Compound  Space group  Case  Method  Result
CuBiS2  R-3m  (11-20) surface plane, t_film = 8.3 Å  HLE16  ionization energy 6.45 eV
Ta2W  P-3m1  -  DFT (r2SCAN)  computed band gap 0.00 eV